First-principles data

DD-RSH-CAM with spin-orbit coupling predicts that BaGaF5 (space group P212121) has a computed smallest vertical gap relative to the band gap Eg, both from DD-RSH-CAM of 0.00 eV.
the RPA on formation and cohesion (on r2SCAN's orbitals) gives Ti3SiN (space group Cmcm) (remark: from hcp Ti) a ΔEf^RPA of -1.17 eV/atom.
DFT-r2SCAN gives In8As7N (space group F-43m) a total magnetic moment per atom of 0.0 μB/atom.
DFT-r2SCAN predicts that Na2W3O9 (space group P-3m1) has an elongation of the equilibrium morphology of 1.08, a flatness of the Wulff polyhedron of 1, an area fraction of the dominant facet family in the Wulff shape of 32 %, an average surface energy γ_avg of the Wulff particle of 1.204 J/m², an E_form (5 nm NP) of -2.215 eV/atom and an equilibrium morphology sphericity of 0.95.
r2SCAN+rVV10 predicts that Rb2PtAs2 (space group Cmcm, no. 63) has a bulk modulus B0 of 24 GPa.
DFT-r2SCAN predicts that a (001)-oriented Ti2SnO5 surface (space group P21/m, no. 11) has a γ_surf of 0.3 J/m².
DFT-HSE06 gives Sr3Ga2O6 (space group R-3, no. 148) a volume per atom of 16 Å3/atom.
DFT-r2SCAN gives ScInO3 (space group R-3, no. 148) a density ρ of 5.65 g/cc, an energy relative to competing phases of 37 meV/atom and an E_coh per atom of 5.81 eV/atom.